Computed values

According to r2SCAN+rVV10, one He atom in Y₂Si₂O₇ with an amorphous structure (at rest in the lowest-energy site of one cell, centered 2.54 Å from the nearest atom of the pristine glass, shortest contact He–Y 2.54 Å) (remark: a learned potential made the glass) has a harmonic wavenumber ν̃ of the highest-frequency guest mode in a rigid glass matrix of 300 cm-1, a 2nd highest harmonic frequency of the guest (host atoms fixed) of 240 cm-1 and a 3rd highest harmonic frequency from the guest-only partial Hessian of 160 cm-1.

According to r2SCAN+rVV10, one HF molecule in GeS₂ with an amorphous structure (at one cell's bottleneck, in a ring of 8 Ge and 8 S atoms, centred 2.41 Å from the nearest atom of the undisturbed glass, closest contact H to S 1.97 Å, at the transition state) (remark: a learned potential made the glass) has a harmonic wavenumber ν̃ of the highest-frequency guest mode in a rigid glass matrix of 3360 cm-1, a 2nd highest harmonic frequency of the guest (host atoms fixed) of 640 cm-1, a 3rd highest harmonic frequency from the guest-only partial Hessian of 570 cm-1, a guest harm. vib. freq. (4th highest, glass fixed) of 250 cm-1 and a guest harm. vib. freq. (5th highest, glass fixed) of 100 cm-1.

At the r2SCAN+rVV10 level, one NO molecule in As₂Se₃ with an amorphous structure (at rest in the lowest-energy site of one cell, centered 2.9 Å from the nearest atom of the pristine glass, shortest contact N–Se 2.86 Å) (remark: a learned potential made the glass; the search can miss sites where the gas takes an electron or reacts) shows a harmonic wavenumber ν̃ of the highest-frequency guest mode in a rigid glass matrix of 1820 cm-1, a 2nd highest harmonic frequency of the guest (host atoms fixed) of 200 cm-1, a 3rd highest harmonic frequency from the guest-only partial Hessian of 110 cm-1, a guest harm. vib. freq. (4th highest, glass fixed) of 100 cm-1, a guest harm. vib. freq. (5th highest, glass fixed) of 80 cm-1 and a guest harm. vib. freq. (6th highest, glass fixed) of 60 cm-1.